Computed values

Compound & Symmetry & Theory & Remark & Result \\
\hline
K4Ce3S8 & R-3m & r2SCAN+rVV10 & - & volume 30.8 Å³ per atom \\
In$_3$Ag$_2$La$_2$ & Cmcm, #63 & r2SCAN meta-GGA & - & volume 26.6 Å³ per atom \\
IrNi$_3$Co$_3$ & P6$_3$/m, #176 & r2SCAN meta-GGA & - & principal EFG component V$_{zz}$ at the Co site 3.98 ×10²¹ V/m²; EFG asymmetry (Co) 0.24; Co NQCC (absolute value) 40.5 MHz; highest zero-field quadrupole resonance frequency of the Co nuclei 8.62 MHz; principal EFG component V$_{zz}$ at the Ni site -1.00 ×10²¹ V/m²; EFG asymmetry (Ni) 0.01 \\
NbCuTe$_2$ & P2$_1$/m, #11 & r2SCAN meta-GGA & - & single-crystal elastic constant C11 122 GPa; single-crystal elastic constant C12 42.9 GPa; single-crystal elastic constant C13 36.2 GPa; single-crystal elastic constant C22 111 GPa; single-crystal elastic constant C23 57.6 GPa; single-crystal elastic constant C33 136 GPa \\
C$_{16}$H$_{17}$NO$_5$ & P$\bar{1}$, #2 & r2SCAN+rVV10 & - & principal EFG component V$_{zz}$ at the N site 2.61 ×10²¹ V/m²; EFG asymmetry (N) 0.64; N NQCC (absolute value) 1.29 MHz; highest zero-field quadrupole resonance frequency of the N nuclei 1.18 MHz \\
ScAgKBr$_6$ & C2, #5 & r2SCAN+rVV10 & - & valence-band separation E$_{v1}$ − E$_{v2}$ within the VBM spin channel 0.17 eV \\
C11H11AgN2O3S & P-1 & r2SCAN+rVV10 shifted to the HSE06 gap & - & calculated energy difference ΔE (absorption onset minus band gap) 0.05 eV; optical absorption edge at 10 μm⁻¹ (direct transitions only) 4.76 eV; α at 589 nm (direct transitions only) 0.00 per μm; ideal solar cell efficiency for a 0.5 μm thick absorber with direct absorption only 5.6 % \\
GaTeCl & Pnnm & r2SCAN+rVV10 shifted to the HSE06 gap & - & index of refraction along a at a wavelength of 589 nm 2.58; refractive index n$_b$ at 589 nm 2.42; index of refraction for c-polarized light (589 nm) 2.80 \\
C$_6$H$_4$Cu$_2$N$_4$S$_2$ & P2$_1$/c, #14 & HSE06 hybrid DFT & - & calculated minimum vertical gap between the valence and conduction bands 2.08 eV; calculated electronic band gap E$_g$ with SOC included 2.05 eV \\
α-TbB$_3$O$_6$ & - & r2SCAN shifted to the HSE06 gap & - & refractive index in the long-wavelength limit 1.73; high-frequency dielectric constant 3.00; index of refraction at 589 nm 1.75; birefringence in the long-wavelength limit 0.068; Δn(589 nm) 0.071; Abbe value 73 \\
PdSeBr$_3$ & C2/c, #15 & r2SCAN+rVV10 & - & ⟨q$_{Bader}$⟩(Pd) 0.43 e; ⟨q$_{Bader}$⟩(Se) 0.38 e; ⟨q$_{Bader}$⟩(Br) -0.27 e \\
Sc2AuGa & P4/mmm & r2SCAN meta-GGA & metallic, and in good metals electrons carry most of the heat & bulk-to-shear modulus ratio 2.46; longitudinal sound velocity v$_L$ 4.40 km s⁻¹; shear wave velocity 2.26 km s⁻¹; mean sound velocity v$_m$ 2.53 km s⁻¹; Debye characteristic temperature 282 K; κ$_{min}$ 0.69 W m⁻¹ K⁻¹ \\
CeAm5N6 & C2/m & r2SCAN meta-GGA & - & Am 5f electron count per atom (filled states) 6.3; band center ε_5f − E$_F$ of occupied Am states -0.74 eV; N 2p electron count per atom (filled states) 3.8; band center ε_2p − E$_F$ of occupied N states -2.72 eV \\
Ca2IrZn7 & P-4m2 & r2SCAN meta-GGA & - & Ir 5d electron count per atom (filled states) 8.6; band center ε_5d − E$_F$ of occupied Ir states -2.29 eV; Zn 3d electron count per atom (filled states) 10; band center ε_3d − E$_F$ of occupied Zn states -7.47 eV \\
TiSc & Pmmn, #59 & r2SCAN meta-GGA & - & slope of ln(magnetic moment) vs. ln(volume) 3.42; bulk modulus 72.3 GPa \\
In$_3$AgSc$_2$ & Pmm2, #25 & r2SCAN meta-GGA & - & single-crystal elastic constant C44 35.8 GPa; single-crystal elastic constant C55 40.7 GPa; single-crystal elastic constant C66 41.9 GPa \\
TiRuRhIr & Pmmm & r2SCAN meta-GGA & - & first-neighbor distance r(Ru–Ir) 2.70 Å; first-neighbor distance r(Ti–Rh) 2.70 Å \\
AgPd$_7$Se$_2$ & I4/mmm, #139 & r2SCAN meta-GGA & - & ε$_2$ at 3 eV excluding the intraband (Drude) term 10; ε$_2$ at 5 eV excluding the intraband (Drude) term 4.2 \\
AlTi$_4$ & Imma, #74 & r2SCAN meta-GGA & - & volume 16.9 Å³ per atom \\
PtRhFe$_4$ & F$\bar{4}$3m, #216 & r2SCAN meta-GGA & - & plasma frequency ω$_p$ 4.75 eV; rms band velocity at the Fermi level 4.79 ×10⁵ m/s; product of resistivity and mean free path 12.9 ×10⁻¹⁶ Ω m²; spin polarization of the current 55 % \\
SnAu$_2$Sr$_3$ & P4/mmm, #123 & r2SCAN meta-GGA & - & average Bader volume per Sr atom 20.0 Å^3; average Bader volume per Au atom 36.5 Å^3; average Bader volume per Sn atom 43.0 Å^3 \\
LiK$_2$SbBr$_6$ & R$\bar{3}$, #148 & r2SCAN+rVV10 & - & volume 31.0 Å³ per atom \\
Cr$_2$ThB$_6$ & Immm, #71 & r2SCAN meta-GGA & - & single-crystal elastic constant C44 247 GPa; single-crystal elastic constant C55 243 GPa; single-crystal elastic constant C66 242 GPa \\
ordered Sc$_5$As$_{1.5}$P$_{1.5}$ & P$\bar{6}$2m, #189 & r2SCAN meta-GGA & - & P 3p electron count per atom (filled states) 4.0; band center ε_3p − E$_F$ of occupied P states -3.81 eV \\